First-principles data

HSE06 run on an O vacancy near the interface of amorphous La2O3 on amorphous SiO2, 2.9 Å into the amorphous La2O3 from interface 2, at a site bonded to 4 La (remark: one site in one model; shallow levels aren't counted; includes a wider rearrangement of the stack; the carrier is trapped on other atoms nearby; a lower structure may be missing) finished: thermodynamically stable charge state with EF at the valence band maximum of amorphous La2O3 = 2 e, stable charge state at the CBM of amorphous La2O3 = 0.00 e